Simulation summary

Task: estimate the r2SCAN+D3(BJ)-ATM result for Mg$_{6}$SSe$_{2}$Te$_{3}$ (Pm) (ε$_{biax}$ = -1.2% in the (100) plane).
Answer: orientationally averaged electronic relative permittivity ε$_{r}$,∞ 4.636 and n$_{∞}$ (orientational average) 2.153

Q: What does GGA-PBEsol give for PtNiCuAl$_{3}$ (P3m1) (uniaxial [1$\bar{1}$00] strain of +2.4%, laterally clamped)?
A: The λ$_{ep}$ is 0.367 and the electron mean free path at 300 K is 13.93 nm.

Task: estimate the r2SCAN+D3(BJ) result for A15 Mo$_{3}$Sn (Pm$\bar{3}$n) (ε$_{biax}$ = -1% in the (001) plane).
Answer: density of states within about 0.2 eV of the Fermi energy 0.552 states/eV per atom, energy difference ΔE with respect to the unstrained lattice 5.151 meV/atom and avg. in-plane stress (+ = tension) -5.155 GPa

Task: estimate the HSE result for Cs$_{2}$Se (cesium selenide) (Fm$\bar{3}$m) (with the lattice vectors of Cs$_{2}$S).
Answer: theoretical minimum direct band gap 3.469 eV

Q: What does GGA-PBEsol give for Cs2KInBr3Cl (Pm)?
A: The orientationally averaged electronic relative permittivity ε$_{r}$,∞ is 3.191 and the n$_{∞}$ (orientational average) is 1.786.

Q: What does GGA-PBEsol give for CsRbS (P6$_{3}$/mmc)?
A: The orientationally averaged electronic relative permittivity ε$_{r}$,∞ is 4.202, the n$_{∞}$ (orientational average) is 2.050 and the linear birefringence (e-ray index minus o-ray index) is -0.056.

Task: estimate the HSE result for K$_{2}$ThAu$_{2}$Te$_{4}$ (C2/m).
Answer: theoretical minimum direct band gap 1.164 eV

Q: What does LAK give for BeAl$_{2}$Te$_{4}$ (I$\bar{4}$)?
A: The electron effective mass is 0.85 mₑ.

Q: What does DFT-LDA give for TiV$_{2}$N (P4/nmm)?
A: The V/N is 11.1 A^3/atom.

Task: estimate the r²SCAN result for InAl$_{3}$As$_{3}$P (Pm).
Answer: wavenumber of the lowest-lying optical phonon at the Brillouin zone centre (negative if imaginary) 54.19 cm⁻¹

Task: estimate the MACE-MPA-0 (machine-learned potential) result for Au$_{3}$Cu$_{5}$ (Cmmm).
Answer: V/N 14.4 A^3/atom

Task: estimate the rVV10 result for AsF$_{4}$ (P1) (at 3 GPa).
Answer: longest As–X distance (X = first-shell neighbor) 2.036 angstrom and volume change -13.20 %